DFT results

NiCu5 (C2/m), (010) surface, 11.3 Å film / MEAM (force field) / surface formation energy 1.44 J m-2
Y2SSe2 (P-6m2), with -1% equibiaxial strain parallel to (0001) in the ordered crystal's frame / PBEsol / cell parameter a 4.281 Å / unit-cell edge length c 8.953 Å